{"formula": "Ga3Li3As4O12", "sg": "P21212", "xc": "G0W0 with spin-orbit coupling", "calculated E_g [eV]": 6.09}
{"formula": "strontium beryllium oxide (SrBe4O5)", "sg": "P321", "xc": "r2SCAN meta-GGA", "calculated E_g [eV]": 4.71}
{"formula": "potassium lithium gadolinium fluoride (KLiGdF5)", "sg": "P21/c", "xc": "r2SCAN meta-GGA", "calculated E_g [eV]": 6.44}
{"formula": "K3Co2Se3F", "sg": "Amm2", "xc": "r2SCAN+rVV10", "calculated E_g [eV]": 0.74}